{"formula": "ordered Cs0.5Na1.5U2MoO10 (0 0 1) surface", "sg": "P-1, #2", "xc": "r²SCAN+rVV10", "semilocal EA [eV]": 4.55, "IE (semilocal DFT) [eV]": 6.71}
{"formula": "LiReO2F4 (0 0 1) surface", "sg": "P-421m, #113", "xc": "r²SCAN+rVV10", "semilocal EA [eV]": 5.51, "IE (semilocal DFT) [eV]": 9.43}
{"formula": "CuAlSiTe4 (1 0 0) surface", "sg": "I-4, #82", "xc": "r²SCAN+rVV10", "semilocal EA [eV]": 4.78, "IE (semilocal DFT) [eV]": 5.79}
{"formula": "HgTe", "sg": "P3221", "case": "(10-10) surface", "xc": "r²SCAN+rVV10", "semilocal EA [eV]": 4.20, "IE (semilocal DFT) [eV]": 4.97, "measured": "HgTe (F-43m): electron affinity 5.5 eV, ionisation energy 5.5 eV (photoelectric threshold)"}